{"compound": "IrCo2Al", "space_group": "No. 71", "system": "[100] axis strained uniaxially by -1%", "method": "MACE-MPA-0 (machine-learned potential)", "volume [Å³ per atom]": 12.5}